Task: estimate the LAK on r2SCAN geometries result for an O atom (bonded to 1 In and 2 Ga at 1.80 to 2.18 Å) (the 3rd highest in coupling of 3 such) in amorphous In-Ga oxide (In:Ga = 1:5) (defect-free, quenched sample 4) (remark: such values missed their lab check; a learned potential made the glass).
Answer: quadrupole coupling C_Q of ¹⁷O 4.40 MHz